First-principles data

Zr4GaGe7 [I-4m2] by DFT-r2SCAN → small-sphere absorption in water over the 400–700 nm range 9.8 μm²/μm³, small-sphere absorption in water over the 700–1350 nm range 3.3 μm²/μm³